First-principles data

* fluorinated α-Al2O3(0001) (5.1 terminal + 5.1 bridging F nm⁻²), recoil ejection of AlF2 from the surface, kick along the outward normal to the group AlF2 as a whole with ligands that it shared with its neighbours, which has 2 Al-O and 2 F-Al bonds to the surface and whose Al lies 1.61 Å below the highest atom, 1.37 nm² cell at 0 K, one trajectory after a recoil of 14.82 eV: r2SCAN molecular dynamics kinetic energy of the AlF2 along the normal (at 8.11 fs) 12.91 eV, kinetic energy of the AlF2 along the normal (at 16.72 fs) 9.63 eV, kinetic energy of the AlF2 along the normal (at 27.32 fs) 6.58 eV, kinetic energy of the AlF2 along the normal (at 40.53 fs) 4.36 eV, kinetic energy of the AlF2 along the normal (at 54.21 fs) 3.15 eV, kinetic energy of the AlF2 along the normal (at 72.61 fs) 2.28 eV